First-principles data

* ordered MgS₀.₅Se₀.₅ in P-4m2, P_Se, 1 out of 8: B3LYP theoretical largest E_g near the Fermi energy 2.789 eV, theoretical occupied-unoccupied gap 0.000 eV, M_tot per cell 1 μB, highest spin magnetic moment among all atomic sites 0.307 μB
* ordered CdSe₀.₂₅Te₀.₇₅ in R3m, vanadium-for-Cd substitution (site 1 of 4), with 25% vanadium: r2SCAN+rVV10 M_tot per cell 2.971 μB, highest spin magnetic moment among all atomic sites 2.633 μB
* MoN in P63/mmc, neutral N vacancy, 32-atom cell: DFT (PBEsol) average outward displacement of the defect's nearest neighbors -0.003 Å, maximum host-atom displacement 0.056 Å
* BiSb3Te6 in Pm, sheet, 2 layers: PBE+D3(BJ) ionization potential (IP) 4.74 eV
* C₃Ta₂Zr in Pmmn, (010) slab, thickness t = 9.1 Å: rev-vdW-DF2 density of electronic states g(E) within roughly 0.2 eV on either side of the Fermi level 0.220 states/eV per atom
* Ga3NP2 in P3m1, As substituting for N, 1 in 4: DFT (PBEsol) lattice parameter a 3.707 Å, lattice constant c 9.049 Å, avg. dopant–NN distance (4 neighbors) 2.438 Å, relative change in mean atomic volume 5.021 %
* MoNbS₄ in Cm, freestanding sheet, layer count 1: rVV10 density of electronic states g(E) within roughly 0.2 eV on either side of the Fermi level 0.554 states/eV per atom
* CaSiSr in Pnma, (010) slab, thickness t = 9.8 Å: DFT (PBEsol) ionization potential (IP) 2.90 eV
* ordered W₀.₅Mo₀.₅Ge₀.₅Si₁.₅ in P4mm, neutral Si_Ge, periodic cell with 24 atoms: DFT (LDA) density of electronic states g(E) within roughly 0.4 eV on either side of the Fermi level 0.146 states/eV per atom
* rocksalt titanium(III) nitride in Fm-3m, (001) slab, thickness t = 6.4 Å: rev-vdW-DF2 (remark: doubtful: it includes the strain energy of another functional's geometry) surface energy γ 1.68 J m⁻²
* NbMo3N4 in P-6m2, neutral Mo vacancy (site 2 of 2), 32-atom cell, from the pure elements: PET-OMat-S (machine-learned potential) E_f 0.71 eV
* GeHfO₈Zr₂ in Pmmm: DFT (PBEsol) mean atomic volume 11.9 A^3/atom